## (001)-oriented PtB surface (space group I4/mmm, no. 139), B termination above 2 Pt
r²SCAN results
work function Φ: 4.90 eV

## CuGa₂AsSe₂ (space group I4̄m2, no. 119), selenium vacancy (V_Se), Δμ at the growth limit of lowest defect ΔH_f
r2SCAN with HSE06 band edges results
remark: further charges may be stable
E_f(q = -2, E_F = E_VBM): 3.67 eV

## (110)-oriented CuN₃ surface (space group I4₁/amd, no. 141), N termination above CuN
r2SCAN+rVV10 results
isotropic part of the surface stress tensor (positive for tension): 0.4 N/m

## Y₄C₇ (space group P2₁/c, no. 14), self-trapped hole polaron
r²SCAN results
remark: no self-trapped carrier was found
trapping energy E_trap: 0.00 eV

## BaMo6S8 (space group R-3), (10-11) surface, ending in Ba over S and, on the other side, ending in S over Mo
r²SCAN results
avg. surface energy γ_s: 0.61 J m-2
average isotropic surface stress (positive = tensile): 0.1 N/m

## rhombohedral BaTiO₃, copper interstitial (Cuᵢ)
r2SCAN with HSE06 band edges results
remark: further charges may be stable
(3+/2+) triple donor level above the valence band: 1.34 eV
(3+/2+) triple donor level below the conduction band: 2.62 eV
(2+/+) double donor level above the valence band: 2.59 eV

## Li3LaAs2 (space group P-3m1), (0001) surface, ending in half a plane of Li over Li and As, from the bulk band edges
HSE06 results
ionization energy: 3.33 eV

## (100)-oriented cubic Ti₃Sb surface, Ti termination above Ti₂Sb and, on the other side, Ti₂Sb termination above Ti
r²SCAN results
avg. surface energy γ_s: 1.67 J m-2
average isotropic surface stress (positive = tensile): 1.3 N/m

## B1 ZrN, Se as a dilute alloying solute
r²SCAN results
remark: it replaces N
solution enthalpy at the solid solubility limit: 3.66 eV
volume change of the host lattice: 15.9 Å³ per solute atom
strongest solute–vacancy binding energy among neighboring sites: 1.61 eV

## ordered SrZr₀.₇₅Ti₀.₂₅O₃ (space group P1̄, no. 2), nitrogen-for-oxygen substitution (N_O), 2i position, fractional coordinates 0.24, 0.73, 0.53
r2SCAN with HSE06 band edges results
PL FWHM (300 K, electron capture, initial charge 0): 0.71 eV

## Sr(SCN)2 (space group C2/c), interstitial S
DD-RSH-CAM results
(2+/+) double donor level above the valence band: 1.21 eV
(2+/+) double donor level below the conduction band: 5.32 eV
(+/0) donor level above the valence band: 1.25 eV
(+/0) donor level below the conduction band: 5.28 eV
(0/-) acceptor level above the valence band: 4.25 eV
(0/-) acceptor level below the conduction band: 2.27 eV

## VNiP (space group Pnma), (001) surface, ending in V over P
r²SCAN results
work function Φ: 4.14 eV